* an isolated pair of neutral I and Ba atoms, lowest electronic state found, head-on collision, by centre-of-mass energy: scalar-relativistic r2SCAN (remark: not checked against measurements) distance of closest approach (at 1 eV) 2.278 Å, distance of closest approach (at 3 eV) 2.188 Å, distance of closest approach (at 10 eV) 1.989 Å, distance of closest approach (at 30 eV) 1.716 Å, distance of closest approach (at 100 eV) 1.352 Å, distance of closest approach (at 300 eV) 1.037 Å
* an isolated pair of neutral Mg and Kr atoms, lowest electronic state found, head-on collision, by centre-of-mass energy: scalar-relativistic MP2 (remark: not checked against measurements) distance of closest approach (at 1000 eV) 0.4825 Å, distance of closest approach (at 3000 eV) 0.3153 Å
* indium–tungsten neutral-atom pair in isolation, energies in the center-of-mass system, collision at zero impact parameter, lowest state found: scalar-relativistic CCSD(T) (remark: not checked against measurements; lacks spin-orbit coupling, which matters here; less sure, as one determinant describes the pair poorly) distance of closest approach (at 10 eV) 1.792 Å
* cobalt–platinum neutral-atom pair in isolation, energies in the center-of-mass system, collision at zero impact parameter, lowest state found: scalar-relativistic PBE0 (remark: not checked against measurements) distance of closest approach (at 300 eV) 0.862 Å, distance of closest approach (at 1000 eV) 0.651 Å, distance of closest approach (at 3000 eV) 0.4756 Å
* helium–bromine neutral-atom pair in isolation, energies in the center-of-mass system, collision at zero impact parameter, lowest state found: scalar-relativistic r2SCAN (remark: not checked against measurements) distance of closest approach (at 1000 eV) 0.237 Å, distance of closest approach (at 3000 eV) 0.1356 Å
* an isolated pair of neutral C and Br atoms, lowest electronic state found, head-on collision, by centre-of-mass energy: scalar-relativistic MP2 (remark: not checked against measurements) distance of closest approach (at 1000 eV) 0.3808 Å, distance of closest approach (at 3000 eV) 0.2336 Å
* sodium–silicon neutral-atom pair in isolation, energies in the center-of-mass system, collision at zero impact parameter, lowest state found: scalar-relativistic PBE0 (remark: not checked against measurements) distance of closest approach (at 1000 eV) 0.3533 Å, distance of closest approach (at 3000 eV) 0.2172 Å
* beryllium–iodine neutral-atom pair in isolation, energies in the center-of-mass system, collision at zero impact parameter, lowest state found: scalar-relativistic CCSD(T) (remark: not checked against measurements) distance of closest approach (at 1 eV) 1.649 Å, distance of closest approach (at 3 eV) 1.561 Å, distance of closest approach (at 10 eV) 1.380 Å, distance of closest approach (at 30 eV) 1.137 Å, distance of closest approach (at 100 eV) 0.831 Å, distance of closest approach (at 300 eV) 0.596 Å
* chlorine–calcium neutral-atom pair in isolation, energies in the center-of-mass system, collision at zero impact parameter, lowest state found: scalar-relativistic PBE0 (remark: not checked against measurements) distance of closest approach (at 1 eV) 1.758 Å, distance of closest approach (at 3 eV) 1.686 Å, distance of closest approach (at 10 eV) 1.519 Å, distance of closest approach (at 30 eV) 1.272 Å, distance of closest approach (at 100 eV) 0.960 Å, distance of closest approach (at 300 eV) 0.712 Å
* lithium–silicon neutral-atom pair in isolation, energies in the center-of-mass system, collision at zero impact parameter, lowest state found: scalar-relativistic LDA (remark: not checked against measurements) distance of closest approach (at 1 eV) 1.585 Å, distance of closest approach (at 3 eV) 1.441 Å, distance of closest approach (at 10 eV) 1.119 Å, distance of closest approach (at 30 eV) 0.827 Å, distance of closest approach (at 100 eV) 0.579 Å, distance of closest approach (at 300 eV) 0.3844 Å
* an isolated pair of neutral Ca and Sr atoms, lowest electronic state found, head-on collision, by centre-of-mass energy: scalar-relativistic CCSD(T) (remark: not checked against measurements) distance of closest approach (at 1 eV) 3.143 Å, distance of closest approach (at 3 eV) 2.529 Å, distance of closest approach (at 10 eV) 1.856 Å, distance of closest approach (at 30 eV) 1.463 Å, distance of closest approach (at 100 eV) 1.100 Å, distance of closest approach (at 300 eV) 0.820 Å
* neon–hafnium neutral-atom pair in isolation, energies in the center-of-mass system, collision at zero impact parameter, lowest state found: scalar-relativistic CCSD(T) (remark: not checked against measurements; lacks spin-orbit coupling, which matters here; less sure, as one determinant describes the pair poorly) distance of closest approach (at 100 eV) 0.936 Å, distance of closest approach (at 300 eV) 0.713 Å
* an isolated pair of neutral Zr and Bi atoms, lowest electronic state found, head-on collision, by centre-of-mass energy: scalar-relativistic r2SCAN (remark: not checked against measurements) distance of closest approach (at 300 eV) 1.000 Å, distance of closest approach (at 1000 eV) 0.745 Å, distance of closest approach (at 3000 eV) 0.541 Å
* potassium–krypton neutral-atom pair in isolation, energies in the center-of-mass system, collision at zero impact parameter, lowest state found: scalar-relativistic MP2 (remark: not checked against measurements) distance of closest approach (at 1000 eV) 0.542 Å
* zinc–rhodium neutral-atom pair in isolation, energies in the center-of-mass system, collision at zero impact parameter, lowest state found: scalar-relativistic CCSD(T) (remark: not checked against measurements) distance of closest approach (at 1 eV) 1.873 Å, distance of closest approach (at 3 eV) 1.757 Å, distance of closest approach (at 10 eV) 1.560 Å, distance of closest approach (at 30 eV) 1.333 Å, distance of closest approach (at 100 eV) 1.070 Å, distance of closest approach (at 300 eV) 0.834 Å
* ruthenium–gold neutral-atom pair in isolation, energies in the center-of-mass system, collision at zero impact parameter, lowest state found: scalar-relativistic LDA (remark: not checked against measurements) distance of closest approach (at 1 eV) 1.882 Å, distance of closest approach (at 3 eV) 1.808 Å, distance of closest approach (at 10 eV) 1.653 Å, distance of closest approach (at 30 eV) 1.453 Å, distance of closest approach (at 100 eV) 1.200 Å, distance of closest approach (at 300 eV) 0.969 Å